Calculated properties

Task: estimate the r²SCAN+rVV10 result for monoclinic Sc<sub>3</sub>SbTe<sub>3</sub> (No. 11).
Answer: E<sub>f</sub> -1.3 eV per atom

Q: What does HSE06 give for orthorhombic Y<sub>3</sub>AlO<sub>6</sub> (No. 36)?
A: The E<sub>f</sub> is -3.6 eV per atom.